YSiTe3 (space group P-31m, #162), 2D slab, 1-layer slab by HSE06+D3 → cleavage energy 0.2 J m⁻²
Ga3In5Te2Se6 (space group Cm, #8), 2D slab, 1-layer slab by r²SCAN+D3(BJ) → cleavage energy 0.3 J m⁻²